Simulation summary

r2SCAN+rVV10 gives a surface Co atom (bonded to 9 Co, and to Zr of the adsorbate; 0.2 Å below the adsorbate-free surface's top heavy atom) beside intact adsorbed ZrCl4 on bare Co(0001) (coverage 1.19 per nm²) a smallest bond length d(Co–Co) of 2.29 Å, a maximum Co–Co bond length of 2.51 Å and a Co–Zr(ads) bond length of 2.28 Å.